## amorphous InGaZnO4 of low density (5.53 g/cm³), Ga atom (with a share of the trapped electrons; neighbours O at 1.81, 1.91 and 1.96 Å; nearest metal In at 2.60 Å; 1.54 Å from the defect) at an O vacancy (charge 0; the missing O was bonded to 1 In and 2 Ga; nearest metals Ga at 1.5 Å, In at 1.7 Å, Ga at 2.5 Å, Zn at 3.3 Å and In at 3.4 Å)
LAK on r²SCAN geometries results
remark: such values missed their lab check; a learned potential made the glass
⁷¹Ga quadrupolar coupling constant C_Q: -26.3 MHz
EFG tensor asymmetry: 0.46

## amorphous Ga-Zn mixed oxide with a molar Ga-to-Zn ratio of 5:1, Ga atom (bonded to 4 O and 1 H; to 4 O without the defect; 1.98 Å from the defect) at an O vacancy holding one H (charge +1; as H on metal; the missing O was bonded to 3 Ga; nearest metals Ga at 1.8 Å, Ga at 2.2 Å, Ga at 2.4 Å, Ga at 3.3 Å and Ga at 3.5 Å)
HSE06 on r²SCAN geometries results
remark: such values missed their lab check; a learned potential made the glass
⁷¹Ga quadrupolar coupling constant C_Q: -26.4 MHz

## amorphous multicomponent oxide with In, Ga and Zn cations in a mole ratio of 1:3:2, Ga atom (bonded to 5 O at 1.86 to 2.23 Å), defect-free, quenched sample 5
DFT-r2SCAN results
remark: such values missed their lab check; a learned potential made the glass
⁷¹Ga quadrupolar coupling constant C_Q: -14.3 MHz
EFG tensor asymmetry: 0.89

## a-Ga₂O₃, Ga atom (bonded to 4 O and 1 H; to 6 O without the defect; 1.90 Å from the defect) at an O vacancy holding one H (charge -1; as H on metal; the missing O was bonded to 4 Ga; nearest metals Ga at 1.2 Å, Ga at 1.5 Å, Ga at 3.2 Å, Ga at 3.4 Å and Ga at 3.4 Å)
HSE06 on r²SCAN geometries results
remark: such values missed their lab check; a learned potential made the glass; metals trap two of the electrons, and in HSE06 such forms are almost never as stable as charge +1; the sign means little, as η is near 1
⁷¹Ga quadrupolar coupling constant C_Q: -19.6 MHz

## amorphous multicomponent oxide with In, Ga and Zn cations in a mole ratio of 1:1:4, Ga atom (bonded to 4 O; 3.77 Å from the defect) at interstitial H (charge -1; as a hydroxyl; nearest metals Zn at 2.3 Å, In at 2.6 Å, Ga at 2.7 Å, In at 2.8 Å and Ga at 2.8 Å)
DFT-r2SCAN results
remark: such values missed their lab check; a learned potential made the glass; it may ionize in a larger cell; metals trap two of the electrons, and in HSE06 such forms are almost never as stable as charge +1; the sign means little, as η is near 1
⁷¹Ga quadrupolar coupling constant C_Q: -14.0 MHz
EFG tensor asymmetry: 0.93

## amorphous In-Ga oxide (In:Ga = 1:5), Ga atom (with a share of the trapped electrons; neighbours O at 1.86, 1.88 and 1.91 Å; nearest metal Ga at 2.43 Å; 3.22 Å from the defect) at an O vacancy holding one H (charge -1; as H on metal; the missing O was bonded to 3 Ga; nearest metals Ga at 1.9 Å, Ga at 2.0 Å, Ga at 2.6 Å, Ga at 3.2 Å and Ga at 3.4 Å)
DFT-r2SCAN results
remark: such values missed their lab check; a learned potential made the glass; metals trap two of the electrons, and in HSE06 such forms are almost never as stable as charge +1; the sign means little, as η is near 1
⁷¹Ga quadrupolar coupling constant C_Q: -25.0 MHz
EFG tensor asymmetry: 0.99

## amorphous multicomponent oxide with In, Ga and Zn cations in a mole ratio of 4:2:3, Ga atom (bonded to 4 O; 2.39 Å from the defect) at interstitial H (charge -1; as a hydroxyl; nearest metals Ga at 2.4 Å, Zn at 2.6 Å, Zn at 2.8 Å, In at 2.9 Å and Ga at 3.0 Å)
HSE06 on r²SCAN geometries results
remark: such values missed their lab check; a learned potential made the glass; metals trap two of the electrons, and in HSE06 such forms are almost never as stable as charge +1
⁷¹Ga quadrupolar coupling constant C_Q: 16.0 MHz

## amorphous In-Ga mixed oxide with a molar In-to-Ga ratio of 1:1, Ga atom (bonded to 5 O; 3.83 Å from the defect) at an O vacancy (charge +2; the missing O was bonded to 3 In and 1 Ga; nearest metals In at 2.2 Å, Ga at 2.3 Å, In at 2.5 Å, In at 2.6 Å and Ga at 3.8 Å)
DFT-r2SCAN results
remark: such values missed their lab check; a learned potential made the glass
⁷¹Ga quadrupolar coupling constant C_Q: 19.5 MHz
EFG tensor asymmetry: 0.72

## amorphous multicomponent oxide with In, Ga and Zn cations in a mole ratio of 1:1:2, Ga atom (bonded to 4 O; 2.66 Å from the defect) at interstitial H (charge +1; as a hydroxyl; nearest metals Ga at 2.5 Å, Zn at 2.6 Å, Zn at 2.6 Å, Ga at 2.7 Å and In at 2.7 Å)
DFT-r2SCAN results
remark: such values missed their lab check; a learned potential made the glass
⁷¹Ga quadrupolar coupling constant C_Q: 8.0 MHz
EFG tensor asymmetry: 0.70

## amorphous In-Ga oxide (In:Ga = 3:1), Ga atom (bonded to 4 O; to 5 O without the defect; 2.39 Å from the defect) at an O vacancy (charge +2; the missing O was bonded to 2 In and 2 Ga; nearest metals In at 2.2 Å, Ga at 2.4 Å, In at 2.5 Å, Ga at 2.6 Å and Ga at 3.4 Å)
LAK on r²SCAN geometries results
remark: such values missed their lab check; a learned potential made the glass; includes a lasting rearrangement of the glass
⁷¹Ga quadrupolar coupling constant C_Q: 34.2 MHz

## amorphous multicomponent oxide with In, Ga and Zn cations in a mole ratio of 1:3:6, Ga atom (bonded to 4 O at 1.83 to 1.92 Å), defect-free, quenched sample 4
HSE06 on r²SCAN geometries results
remark: such values missed their lab check; a learned potential made the glass
⁷¹Ga quadrupolar coupling constant C_Q: -11.3 MHz

## amorphous In-Ga-Zn oxide (In:Ga:Zn = 1:4:1), Ga atom (neighbours O at 1.83, 1.85 and 1.86 Å; H at 1.70 Å; nearest metal Ga at 2.99 Å; 1.7 Å from the defect) at an O vacancy holding one H (charge +1; as H on metal; the missing O was bonded to 1 In and 2 Ga; nearest metals Ga at 1.7 Å, Ga at 1.9 Å, In at 2.2 Å, Ga at 3.4 Å and In at 3.4 Å)
HSE06 on r²SCAN geometries results
remark: such values missed their lab check; a learned potential made the glass
⁷¹Ga quadrupolar coupling constant C_Q: -27.3 MHz
EFG tensor asymmetry: 0.69

## amorphous multicomponent oxide with In, Ga and Zn cations in a mole ratio of 2:1:1, Ga atom (bonded to 4 O; 2.43 Å from the defect) at interstitial H (charge +1; as a hydroxyl; nearest metals Zn at 2.3 Å, Ga at 2.4 Å, Zn at 2.9 Å, Zn at 3.0 Å and In at 3.0 Å)
DFT-r2SCAN results
remark: such values missed their lab check; a learned potential made the glass; the structure isn't a minimum in HSE06; the sign means little, as η is near 1
⁷¹Ga quadrupolar coupling constant C_Q: -10.1 MHz
EFG tensor asymmetry: 1

## amorphous In-Ga-Zn oxide (In:Ga:Zn = 2:2:1), Ga atom (bonded to 4 O; 3.17 Å from the defect) at interstitial H (charge -1; as H on metal; nearest metals Ga at 1.7 Å, Zn at 1.8 Å, Zn at 2.7 Å, Ga at 3.0 Å and Ga at 3.1 Å)
HSE06 on r²SCAN geometries results
remark: such values missed their lab check; a learned potential made the glass; usually not the lowest form at this charge
⁷¹Ga quadrupolar coupling constant C_Q: -15.6 MHz

## amorphous In-Ga mixed oxide with a molar In-to-Ga ratio of 1:2, Ga atom (bonded to 5 O at 1.84 to 2.27 Å), defect-free, quenched sample 1
HSE06 on r²SCAN geometries results
remark: such values missed their lab check; a learned potential made the glass
⁷¹Ga quadrupolar coupling constant C_Q: 16.5 MHz

## amorphous Ga-Zn mixed oxide with a molar Ga-to-Zn ratio of 1:2, Ga atom (bonded to 4 O; 3.87 Å from the defect) at an O vacancy (charge +2; the missing O was bonded to 2 Ga and 2 Zn; nearest metals Ga at 2.1 Å, Zn at 2.4 Å, Zn at 2.8 Å, Ga at 3.0 Å and Zn at 3.4 Å)
DFT-r2SCAN results
remark: such values missed their lab check; a learned potential made the glass; includes a lasting rearrangement of the glass
⁷¹Ga quadrupolar coupling constant C_Q: -16.5 MHz
EFG tensor asymmetry: 0.80